## BaIn<sub>2</sub>CrF<sub>8</sub> (P-1, No. 2)
r2SCAN+U results
mean spins with what they induce (Cr): 4 μB

## ScCo<sub>4</sub>Si<sub>2</sub> (P4<sub>2</sub>/mnm, No. 136)
r²SCAN results
mean spins with what they induce (Co): 1.38 μB

## La<sub>2</sub>Fe<sub>2</sub>O<sub>5</sub>S<sub>2</sub> (C2/m, No. 12)
r²SCAN results
mean spins with what they induce (Fe): 5 μB

## LiTlIrF6 (C2/c)
r²SCAN results
remark: Some of its fitted couplings may be false, so none of these values can be relied on
mean spins with what they induce (Ir): 1 μB

## Cs<sub>2</sub>VBr<sub>5</sub> (I4mm, No. 107)
r2SCAN+U+rVV10 results
mean spins with what they induce (V): 2 μB

## TiHg<sub>2</sub>Cd (P4/mmm, No. 123)
r²SCAN results
mean spins with what they induce (Ti): 1.5 μB

## C<sub>26</sub>H<sub>20</sub>MnN<sub>10</sub>O<sub>4</sub>S<sub>2</sub> (P-1, No. 2)
r2SCAN+rVV10 results
mean spins with what they induce (Mn): 5 μB

## CsCrVCl<sub>6</sub> (P312, No. 149)
r2SCAN+U+rVV10 results
mean spins with what they induce (Cr): 3 μB
mean spins with what they induce (V): 3 μB